DFT results

Q: What does r2SCAN give for Ce2N (space group R-3m)?
A: The cell volume per atom is 24 Å³ per atom.

Q: What does HSE06+D3 give for In3O6H4F (space group P21)?
A: The net spin moment is 0.0 μB per atom.

Task: estimate the r2SCAN result for SnAlTaTi5O (space group Pmn21) (remark: the magnetic order is undecided).
Answer: maximum local moment m_max 0.13 μB, net magnetization 0.05 T, abs((N_↑ − N_↓)/(N_↑ + N_↓)) at EF 9 % and energy advantage of parallel spin alignment over the best alternative arrangement 1 meV per magnetic atom

Q: What does r²SCAN+U give for Ca4Cr3VO16 (space group C222)?
A: The shear modulus G is 26 GPa and the Young's modulus (Y) is 71 GPa.

Q: What does PBEsol give for Nb2Hf2C3As (space group P63/mmc)?
A: The heat of formation is -0.9 eV per atom.

Task: estimate the r2SCAN result for Mo2W2Si8H (space group Cmm2) (spin polarisation off).
Answer: density 7.95 g/cc, atomization energy per atom 5.38 eV per atom and total density of states (TDOS) at EF 0.202 per eV per atom

Task: estimate the r2SCAN result for the (031) facet of NiCo2Si6 (space group Immm) (spin polarisation off).
Answer: surface energy σ 1.6 J m-2

Q: What does r2SCAN give for the (101) facet of In2Zn5Mg6Sb2O18F2 (space group I-4) (remark: may be polar)?
A: The surface energy σ is 1.4 J m-2.

Q: What does r²SCAN+rVV10 give for Cs4CaI6 (space group R-3c)?
A: The cell volume per atom is 50 Å³ per atom.

Task: estimate the r²SCAN+rVV10 result for magnesium carbonate (MgCO3) (space group Pnma).
Answer: density 2.97 g/cc, decomposition energy ΔEd (compound minus competing phases) 45 meV per atom and atomization energy per atom 5.82 eV per atom
Measurements on MgCO3 (R-3c) find a density of 2958 kg/m³ (293 K) and a cohesive energy of 2707.7 kJ/mol (enthalpy of atomisation at 298 K).

Q: What does HSE06 give for LaAgTe2 (space group P-421m)?
A: The computed bandgap energy is 1.6 eV.

Q: What does r²SCANh give for Ca4ZrN4 (space group I4/m)?
A: The density is 3.26 g/cc and the decomposition energy ΔEd (compound minus competing phases) is 282 meV per atom.

Task: estimate the r2SCAN result for the (101) facet of CoCrB (space group Pnma).
Answer: work function φ 4.3 eV

Q: What does r²SCAN+rVV10 give for the (0001) surface of rhombohedral Bi (space group R-3m)?
A: The work function φ is 4.1 eV.
Experimentally, Bi (R-3m) has a work function of 4.4 eV (average of many determinations).

Task: estimate the r²SCAN+rVV10 result for the (123) facet of Cd5MgCs4Te8 (space group I222).
Answer: surface energy σ 0.3 J m-2

Q: What does r²SCAN+rVV10 give for Y2CI2 (space group P-3c1)?
A: The cell volume per atom is 28 Å³ per atom.